Simulation summary

[PBE] GeSiO4 in P21/c, neutral Ge vacancy, 36-atom cell: average outward displacement of the defect's nearest neighbors = 0.092 Å, maximum atomic displacement in the host lattice = 0.170 Å
[PBEsol] IrCu2Al3 in Cmmm, neutral Cu-on-Al antisite (8-fold site), 24-atom cell: average outward displacement of the defect's nearest neighbors = 0.017 Å, maximum atomic displacement in the host lattice = 0.052 Å
[PBE] CuAu-ordered GaAlAs2 in P-4m2, neutral Ga vacancy, 32-atom cell: average outward displacement of the defect's nearest neighbors = -0.143 Å, maximum atomic displacement in the host lattice = 0.143 Å
[PBE+D3(BJ)] TiMo2PtS8 in P3m1, neutral S vacancy (site 6 of 8), 36-atom cell: average outward displacement of the defect's nearest neighbors = 0.021 Å, maximum atomic displacement in the host lattice = 0.091 Å
[PBEsol] NbTaLiNaO6 in R3, #146, neutral missing niobium atom (v_Nb), supercell of 40 atoms: average outward displacement of the defect's nearest neighbors = 0.314 Å, maximum atomic displacement in the host lattice = 0.549 Å
[PBEsol] SnPbSe2 in R-3m, #166, neutral selenium antisite on the tin site (Se_Sn), supercell of 28 atoms: average outward displacement of the defect's nearest neighbors = 0.002 Å, maximum atomic displacement in the host lattice = 0.271 Å
[PBEsol] cubic ReO3, neutral missing rhenium atom (v_Re), supercell of 32 atoms: average outward displacement of the defect's nearest neighbors = 0.100 Å, maximum atomic displacement in the host lattice = 0.100 Å
[PBEsol] Al3Ag2Co in P3m1, #156, neutral missing silver atom (v_Ag) (next to 6 Ag, 3 Al and 3 Co), supercell of 24 atoms: average outward displacement of the defect's nearest neighbors = -0.076 Å, maximum atomic displacement in the host lattice = 0.295 Å
[PBEsol] ReTcO6 in P4/mmm, neutral Re-on-Tc antisite, 32-atom cell: average outward displacement of the defect's nearest neighbors = 0.002 Å, maximum atomic displacement in the host lattice = 0.021 Å
[r2SCAN] Ti3WSi3Ge in Pm, #6, neutral germanium antisite on the tungsten site (Ge_W), supercell of 32 atoms: average outward displacement of the defect's nearest neighbors = 0.056 Å, maximum atomic displacement in the host lattice = 0.481 Å
[PBE+D3(BJ)] PtSeTe in P3m1, #156, neutral tellurium antisite on the selenium site (Te_Se), supercell of 27 atoms: average outward displacement of the defect's nearest neighbors = 0.026 Å, maximum atomic displacement in the host lattice = 0.027 Å
[PBE+D3(BJ)] Ga2TeSe in Cm, #8, neutral missing tellurium atom (v_Te) (site 1 of 3), supercell of 36 atoms: average outward displacement of the defect's nearest neighbors = -0.357 Å, maximum atomic displacement in the host lattice = 0.528 Å
[PBEsol] Co3Ir in P-6m2, #187, neutral missing cobalt atom (v_Co) (next to 9 Co and 3 Ir), supercell of 36 atoms: average outward displacement of the defect's nearest neighbors = -0.009 Å, maximum atomic displacement in the host lattice = 0.040 Å
[PBEsol] AgNaClBr in R3m, #160, neutral sodium antisite on the silver site (Na_Ag), supercell of 28 atoms: average outward displacement of the defect's nearest neighbors = 0.045 Å, maximum atomic displacement in the host lattice = 0.060 Å
[r2SCAN] NbZrHfN3 in Imm2, #44, neutral missing niobium atom (v_Nb), supercell of 30 atoms: average outward displacement of the defect's nearest neighbors = 0.086 Å, maximum atomic displacement in the host lattice = 0.162 Å
[r2SCAN] Ti2CaSrO6 in I-42m, #121, neutral missing oxygen atom (v_O) (site 2 of 2), supercell of 40 atoms: average outward displacement of the defect's nearest neighbors = 0.084 Å, maximum atomic displacement in the host lattice = 0.104 Å
[PBE] Al3In3Sc2N8 in Cmm2, #35, neutral indium antisite on the aluminum site (In_Al) (site 1 of 2), supercell of 32 atoms: average outward displacement of the defect's nearest neighbors = 0.204 Å, maximum atomic displacement in the host lattice = 0.214 Å
[r2SCAN] ZnMgO2 in P4/mmm, #123, neutral missing oxygen atom (v_O) (next to 4 Mg and 2 Zn), supercell of 32 atoms: average outward displacement of the defect's nearest neighbors = -0.030 Å, maximum atomic displacement in the host lattice = 0.243 Å
[PBEsol] A15 CoV3, neutral vanadium antisite on the cobalt site, supercell of 32 atoms: average outward displacement of the defect's nearest neighbors = 0.015 Å, maximum atomic displacement in the host lattice = 0.018 Å
[rev-vdW-DF2] ScGe2SbTe5 in P3m1, neutral Te-on-Sb antisite, 36-atom cell: average outward displacement of the defect's nearest neighbors = 0.058 Å, maximum atomic displacement in the host lattice = 0.106 Å
[PBE] NbTaLi2O6 in R3, #146, neutral missing tantalum atom (v_Ta), supercell of 40 atoms: average outward displacement of the defect's nearest neighbors = 0.331 Å, maximum atomic displacement in the host lattice = 0.597 Å
[r2SCAN] AgScGe in P31m, #157, neutral silver antisite on the germanium site (Ag_Ge) (next to 3 Ag and 6 Sc), supercell of 27 atoms: average outward displacement of the defect's nearest neighbors = 0.036 Å, maximum atomic displacement in the host lattice = 0.083 Å
[r2SCAN+D3(BJ)] MoWSe3Te in P3m1, #156, neutral missing selenium atom (v_Se) (site 1 of 3), supercell of 24 atoms: average outward displacement of the defect's nearest neighbors = -0.073 Å, maximum atomic displacement in the host lattice = 0.087 Å
[r2SCAN] Ti3CN2 in C2/m, #12, neutral missing titanium atom (v_Ti) (site 2 of 4), supercell of 36 atoms: average outward displacement of the defect's nearest neighbors = 0.083 Å, maximum atomic displacement in the host lattice = 0.125 Å